Simulation summary

disordered RuO2/Ru(0001) with 3.8 OH nm⁻², a stand-in for ruthenium's native oxide, reaction O-H* + Zr(NMe2)4 → O-Zr(NMe2)3* + HNMe2 (Zr(NMe2)4 = tetrakis(dimethylamido)zirconium), slab cell with a surface area of 1.57 nm² by r²SCAN+rVV10 (remark: one patch of a glass that a learned potential made) -> Zr–O bond length of the newly formed bond in the product 1.94 Å